DFT results

r2SCAN+rVV10//rev-vdW-DF2 run on Ru(CO)₂ on the (0001) surface of ruthenium precovered with 3.9 nitrogen atoms per nm², A = 1.02 nm² (remark: the same calculation in rev-vdW-DF2 missed its lab check on clean surfaces; the search may have missed a lower arrangement of the layer) finished: formation energy (against Ru(s), CH4(g), H2O(g) and H2(g)) = 3.71 eV, change in adsorption energy from the clean surface (positive if weaker) = 0.68 eV